Computed values

Compound & System & Theory & Calculated band gap [eV] & lab value \\
\hline
wurtzite aluminum antimonide & P = 0.5 GPa & GW (G0W0 from PBE) & 1.59 & AlSb (phase not stated) at ambient pressure: band gap = 1.6 eV (indirect, conduction minimum at X) \\